bulk 2H-tungsten(IV) selenide, migration of the sodium interstitial, singly positive / r2SCAN (remark: r2SCAN's barrier changed by -0.11 eV from the smaller supercell to the larger, so it may not be converged in the cell's size) / (0 0 1) in-plane migration barrier: 1.20 eV
TiO2, H migration by the interstitial mechanism, anatase, charge +1 / HSE06 (remark: this method missed its lab check) / activation energy for migration in the (0 0 1) plane: 0.49 eV
zinc-blende ZnS, vacancy-mediated copper diffusion on the zinc sublattice, triply negative / HSE06 (remark: The guest and the vacancy have formal charges of one sign, so they may repel, and be kept together only by the definition) / 3D migration barrier: 1.19 eV / energy of the highest-lying transition state in which the impurity atom moves: 1.01 eV
In2O3, K migration by the interstitial mechanism, bixbyite, charge +1 / HSE06 (remark: this method missed its lab check) / 3D migration barrier: 1.90 eV
rhombohedral lithium metatantalate, migration of the manganese interstitial, triply positive, unpaired electrons: 4 / HSE06 / (0 0 1) in-plane migration barrier: 1.73 eV
AlAs in F-43m, He migration by the interstitial mechanism, zinc-blende, charge 0 / HSE06 / 3D migration barrier: 0.71 eV
BN in F-43m, F migration by the vacancy mechanism, zinc-blende, on N's site, paired with a vacancy of N, charge +3 / r2SCAN (remark: The guest and the vacancy have formal charges of one sign, so they may repel, and be kept together only by the definition) / 3D migration barrier: 6.07 eV / energy of the highest-lying transition state in which the impurity atom moves: 4.36 eV
BeO in P63mc, Cu migration by the vacancy mechanism, wurtzite, on Be's site, paired with a vacancy of Be, charge -2, unpaired electrons: 1 / HSE06 / (0 0 1) in-plane migration barrier: 1.99 eV / energy of the highest-lying transition state in which the impurity atom moves: 0.64 eV
GaP in F-43m, Au migration by the interstitial mechanism, zinc-blende, charge +1 / HSE06 / 3D migration barrier: 0.37 eV
β-gallia, migration of the phosphorus interstitial, triply positive / RPA+ on HSE06's orbitals (remark: this method missed its lab check) / activation energy for migration along [0 1 0]: 1.94 eV
ZnTe, La migration by the interstitial mechanism, zinc-blende, charge +3 / RPA+ on r2SCAN's orbitals (remark: The r2SCAN search in the smaller supercell gave a path whose top lies 0.3 eV above this path's highest saddle in that same cell; this method missed its lab check) / 3D migration barrier: 0.58 eV
SiC, Pd migration by the interstitial mechanism, 3C, charge 0 / RPA+ on HSE06's orbitals (remark: this method missed its lab check) / 3D migration barrier: 1.96 eV
zinc-blende gallium(III) antimonide, migration of the hydrogen interstitial, singly negative / CCSD(T) embedded in RPA+ / 3D migration barrier: 0.95 eV
trigonal C1 N2 O2 Sm2 in P-3m1, No. 164, samarium vacancy hopping, ion charge: 3, path: the easiest / r2SCAN on a learned potential's paths / E_m: 2.81 eV
corundum aluminium oxide, vacancy-mediated sulfur diffusion on the oxygen sublattice, net charge 0 / r2SCAN (remark: At the highest saddle the closed shell isn't the lowest electronic state) / (0 0 1) in-plane migration barrier: 4.92 eV / energy of the highest-lying transition state in which the impurity atom moves: 4.80 eV / upper bound on the 3D migration barrier: 5.23 eV
rock-salt magnesium monoxide, vacancy-mediated indium diffusion on the magnesium sublattice, singly negative / HSE06 / 3D migration barrier: 2.27 eV / energy of the highest-lying transition state in which the impurity atom moves: 2.27 eV